DFT results

Within PET-OMat-S (machine-learned potential), Li3CaRu2Ga6 in R3m is found to have a S-wave velocity of the polycrystalline material of 2.670 km s⁻¹ and a Debye temperature (elastic) of 342.5 K.